DFT results

## Sc3Se3S [I4132], (310) surface
r2SCAN results
surface energy σ: 0.59 J m⁻²

## As3Sc7Te6 [C2/m, No. 12]
r2SCAN+rVV10 results
V/N: 25.9 Å³ per atom

## Ag2Pd6S [Fm-3m, No. 225]
r2SCAN results
V/N: 16.0 Å³ per atom

## Cu3O12Sn4Sr [Im-3, No. 204]
r2SCAN+U results
ρ_calc: 6.88 g/cm3
energy relative to competing phases: 10 meV per atom

## LaTiO2N (lanthanum titanium oxynitride) [I2_12_12_1, No. 24]
HSE06+D3 results
E_form: -2.95 eV/atom

## ZrGe2 (zirconium digermanide) [Cmcm, No. 63]
r2SCAN results
color coordinate difference a* − b*: -0.3

## HgLaSn2(111) slab [P4/mmm, No. 123]
r2SCAN results
surface energy σ: 0.61 J m⁻²

## LaCuS2 [P21/c]
r2SCAN results
B_0: 71 GPa